Calculated properties

At the r2SCAN on r2SCAN+rVV10 geometries level, intact adsorbed aniline on bare Pt(111) slab (surface concentration Γ = 0.94 nm⁻²) shows a work function (WF) of the surface with the adsorbed species of 4.24 eV.

According to rev-vdW-DF2 with HSE06 band edges, Se incorporated on the O sublattice in normal spinel magnesium aluminate (atoms exchanged with reservoirs of the pure elements) (remark: not checked against measurements) has a ΔH_f (E_F = E_VBM + E_g/2) of 7.04 eV and an energetically most favorable charge state, Fermi level halfway between VBM and CBM of 0.00 e.

According to CCSD(T)//ωB97X-D3(BJ), the gas-phase ligand-exchange reaction TaH2(CH3O)3 + AlH3 → TaH3(CH3O)2 + AlH2(CH3O) (remark: not checked against measurements) has an enthalpy of reaction at 298 K of 4.8 kJ mol⁻¹.

According to RPBE on r2SCAN geometries, Sb diffusing by the vacancy mechanism in titanium nitride (TiN) (Fm-3m) (substitutional on the Ti site, paired with V_Ti) (remark: not checked against measurements; activation energies built on it missed their lab check) has a migration barrier in all three dimensions of 3.38 eV and a highest saddle-point energy for solute jumps, relative to the most stable solute–vacancy pair of 2.35 eV.

According to B3LYP-D4/C-PCM, HCl attack on Ga(OH)2(H2O)–OZn(OH)(H2O)2 with rupture of the Ga–O bond in aqueous solution (molecular model of indium, gallium, zinc or tin oxides such as IGZO or ITO) (route starting with metal binding of the new group, in 1 M pre-associated etchant with 3 extra explicit solvent waters) (remark: this method missed its lab check; the metal has fewer neighbors than in many solids, so may react far more easily than its film; the metal may hold too few waters; ωB97M-V's barriers on metals are below measured ones; forms with a further bridge, which can be much lower, were left out) has a Gibbs free energy at 25 °C of the upper point relative to the lower point (points taken from the ωB97M-V barrier) of 47.8 kJ mol⁻¹.

According to CCSD(T)//ωB97X-D3(BJ), the SH⁻ + WCl5 fragmentation channel in DEA to gaseous WCl5(SH) (remark: not checked against measurements; some of this molecule's thresholds have a large triples correction) has a thermodynamic threshold (T = 0 K) of -0.83 eV.

At the r2SCAN+rVV10 level, 1T-TiS2 monolayer, free-standing, with adjacent upper-face and lower-face S vacancies at minimum separation and one Nb atom (adsorbed state, 46-atom supercell of the sheet) shows a work function on the side with the atom of 5.10 eV.

According to HSE06 on r2SCAN geometries, an O atom (bonded to 3 Ga; 2.50 Å from the defect) at an O vacancy holding two H (charge +2; as one H on metal and a hydroxyl; the missing O was bonded to 2 In and 2 Ga; nearest metals Ga at 1.8 Å, Ga at 1.9 Å, In at 2.7 Å, In at 3.2 Å and Ga at 3.5 Å) in non-crystalline In-Ga oxide of metal composition In:Ga = 2:1 (remark: such values missed their lab check; a learned potential made the glass; includes a lasting rearrangement of the glass) has a ¹⁷O NMR quadrupolar coupling parameter C_Q of 4.96 MHz.

At the optB88-vdW//rev-vdW-DF2 level, the reaction WCl5* → WCl4* + Cl* on Si-terminated tetragonal WSi2(112) precovered with 3.2 N(CH3)2 per nm² (1.24 nm² cell) (remark: the same calculation in rev-vdW-DF2 missed its lab check on clean surfaces' barriers; only an estimate, as no saddle converged) shows a forward activation barrier from the adsorbed reactant of 0.14 eV, a transition-state energy referenced to the vapour-phase reactant of -1.92 eV and a ΔE_TS relative to the clean surface (gas-phase reference for both) of 0.88 eV.

According to ωB97M-V//r2SCAN+rVV10, the ligand transfer Cl* + Sn(acac)2 → acac* + SnCl(acac), which hands acac to a top Zn atom (originally bonded to 4 Cl) on δ-ZnCl2 (100) slab (cell area 1.82 nm²) (remark: not checked against measurements) has an adsorption energy of the reactant in the initial state, negative when bound of -0.77 eV, an energy of the adsorbed products relative to the separated reactants, before desorption of 0.30 eV and an overall reaction energy for the lowest-energy surface structure found, separated reactants to separated products of -0.18 eV.

According to HISS, oxygen vacancy near the a-HfO2/a-Al2O3 interface (in the amorphous Al2O3, 0.9 Å away from interface 1) (remark: one site in one model; a metastable level in HSE06; a lower structure may be missing; the same calculation in HSE06 missed its lab check) has a thermodynamic transition level ε(+2/+1) relative to the valence band maximum of amorphous HfO2 of 4.61 eV.

At the RPBE on r2SCAN geometries level, Mg migration by the interstitial mechanism in TiSi2 (Cmcm) (axes a < c < b) (remark: not checked against measurements) shows a migration barrier E_m (∥ [100]) of 1.17 eV, an E_m in the (010) plane of 1.25 eV, a migration barrier in all three dimensions of 1.72 eV and a transition-state solution energy of Mg, highest saddle, vs. elemental bulk Mg of 5.80 eV.

At the rev-vdW-DF2 level, the band of the bend of OH bonded to two Hf (the 2nd highest in wavenumber of 3 such; 3 modes per cell) at the reacting site before the step O-H* + MoO2Cl2 → O-MoO2Cl* + HCl on hydroxylated (001) face of monoclinic-phase HfO2 with bridge-bonded OH at an areal density of 7.6 nm⁻² (simulation cell of 1.1 nm²) (remark: such values missed their lab check in r2SCAN+rVV10) shows an intensity-weighted average harmonic wavenumber of 693 cm⁻¹.

According to DD-r2SCAN, a defect pair of As incorporated on the Si sublattice and a H interstitial defect in 4H-silicon carbide (P6_3mc) (Si site with quasi-cubic stacking, spin magnetic moments of 1 μB in the +1 charge state and 0 μB in the 0 charge state, with the 0 state in a metastable atomic configuration) (remark: one charge is never the lowest (negative U); such barriers missed their lab check, and real ones can be far lower) has an electron capture barrier E_b (classical, CCD, initial charge state q = +1) of 1.10 eV, a Marcus barrier for electron capture in charge state +1 of 0.74 eV, a ΔE_b for hole capture, q = 0 (classical, from potential energy curves along the configuration coordinate) of 0.40 eV and a Marcus hole-capture barrier, q = 0 of 0.32 eV.

At the harmonic transition-state theory on RPBE//rev-vdW-DF2 level, the dissociation of adsorbed TiBr into adsorbed Ti and Br on the Al-terminated Al3Ti(110) surface precovered with 5.7 Al(CH3) per nm² (A = 1.4 nm²) (remark: the layer rearranges into a lower form than its reference; an adsorbed state may be short-lived; the layer has a lower arrangement that the search missed; the barrier may be too high, as the path starts above the reactants' lowest state; the saddle has no imaginary mode on a rigid slab; counts from the reactant's rearranged layer; the top may be too high, as its layer is in a higher form than the reactant's; the search may have missed a lower arrangement of the layer) shows a log10(k_rev/s⁻¹) at 300 °C, per site at unit coverages of 1.9.

According to RPBE, diffusion of the F interstitial or interstitialcy along the (11-22) twin boundary in WC-type TaN (remark: not checked against measurements) has a ΔE_m ([1-100]) of 3.18 eV, a ΔE_m ([11-2-3]) of 0.35 eV, a lowest-direction migration energy relative to bulk of -3.02 eV and a migration barrier in the easiest direction minus the bulk's, plus the segregation energy of -7.53 eV.